SnGeBi4Se8 [Cm] by PET-MAD-S 1.6+D3(BJ) (machine-learned potential) -> bulk elastic modulus 34 GPa
Sr$_3$AsSb [Pmmn] by DFT (PBEsol) -> bulk elastic modulus 35 GPa
ZrCoCu2 [I4/mmm] by DFT (PBEsol) -> bulk elastic modulus 168 GPa
ordered Mg$_{0.25}$Hg$_{0.5}$Zn$_{0.25}$Te [R3m] by DFT (PBEsol) -> bulk elastic modulus 42 GPa
intermetallic Ti$_3$TaMo$_8$ [Immm] by EAM (force field) -> bulk elastic modulus 211 GPa
CdIn$_4$Sb$_4$S [R3m] by DFT (PBEsol) -> bulk elastic modulus 44 GPa
magnesium scandium germanide MgSc$_2$Ge$_2$ [P4/mbm] by PET-OMat-S (machine-learned potential) -> bulk elastic modulus 83 GPa
ordered Mg$_{0.5}$Zn$_{1.5}$AgF$_5$ [Cm] by DFT (PBEsol) -> bulk elastic modulus 74 GPa
La$_3$YPo$_4$ [Pm-3m] by DFT (PBEsol) -> bulk elastic modulus 56 GPa
yttrium tin carbide Y$_2$SnC [R-3m] by DFT (PBEsol) -> bulk elastic modulus 83 GPa
pseudobrookite-type Sc$_2$TiO$_5$ by rigid-ion Morse (force field) -> bulk elastic modulus 177 GPa
ordered FeCoPd$_2$As$_{1.5}$P$_{0.5}$ [Fmm2] by DFT (PBEsol) -> bulk elastic modulus 189 GPa
lanthanum tin lead oxide La$_4$Sn$_3$PbO$_4$ [I4mm] by DFT (r2SCAN) -> bulk elastic modulus 64 GPa
ordered ZrIn$_{0.5}$Al$_{0.125}$Ga$_{0.375}$ [I4/mmm] by PET-MAD-S 1.6 (machine-learned potential) -> bulk elastic modulus 93 GPa
intermetallic BaPtGa [P2$_1$3] by PET-OMat-S (machine-learned potential) -> bulk elastic modulus 51 GPa
zirconium titanium niobium nitride Zr$_2$TiNbN$_4$ [P4mm] by DFT (PBEsol) -> bulk elastic modulus 283 GPa
intermetallic Au$_9$Cu$_2$Ag [Cmmm] by DFT (r2SCAN) -> bulk elastic modulus 148 GPa
cadmium magnesium zinc oxide Cd$_2$MgZn$_3$O$_6$ [Cm] by MACE-MPA-0 (machine-learned potential) -> bulk elastic modulus 107 GPa
Ti$_5$Cr$_2$C$_2$N$_5$ [R3m] by MACE-MPA-0 (machine-learned potential) -> bulk elastic modulus 246 GPa
intermetallic CaLa$_5$Au$_6$ [Immm] by MACE-MPA-0 (machine-learned potential) -> bulk elastic modulus 59 GPa
strontium rhodium platinum nitride Sr$_2$RhPtN [P4/mmm] by hybrid DFT (HSE06) -> bulk elastic modulus 79 GPa
ordered Rb$_2$Te$_{0.5}$S$_{0.5}$Se$_2$ [Cm] by DFT (r2SCAN) -> bulk elastic modulus 15 GPa
Ba4Zn2AsP3 [P1] by SevenNet-0 (machine-learned potential) -> bulk elastic modulus 30 GPa
ordered Ga$_{0.8}$Al$_{0.2}$P$_{0.8}$Sb$_{0.2}$ [Cm] by DFT (PBEsol) -> bulk elastic modulus 76 GPa